Computed values

1. Nb5Te4 (I4/m), Zn substituting for Nb (12-fold site), 1 in 25: DFT (LDA) DOS within ~0.4 eV of EF 0.509 states/eV per atom
2. D88 Zr₅Si₃, Cr_{Zr} defect (8-fold site), 5% Cr doping: DFT-r2SCAN cell length a 7.946 angstrom, unit cell dimension c 5.516 angstrom, average of the 8 shortest interatomic distances from the doping site 2.697 angstrom, ΔV_atom/V_atom -2.231 %
3. Mg4Au3As (R-3m): MS-B86bl (remark: doubtful: it includes the strain energy of another functional's geometry) E_form -0.6 eV atom⁻¹
4. Y₂Ir₃PtSi₄ (C222, #21): DFT-PBEsol DOS within ~0.4 eV of EF 0.459 states/eV per atom
5. VSn₂NbS₈ (P2/m, #10), Se_{S} defect (site 2 of 4), 1 out of 16: HISS M_tot per cell 4 Bohr magnetons, largest atomic spin magnetic moment 1.821 Bohr magnetons
6. Ca₂Ir₃AuGe₄ (P4̄m2, #115), neutral Va_{Ge} defect (site 2 of 3), vs. pure elements, 40 atoms/cell: DFT-r2SCAN ΔEf 1.8 eV
7. Ti₄AlCNO (Imm2, #44): MACE-MPA-0 (machine-learned potential) E_form -1.5 eV atom⁻¹
8. Ti₃ZnC (R3̄m, #166): r2SCAN+D3(BJ) DOS within ~0.4 eV of EF 0.557 states/eV per atom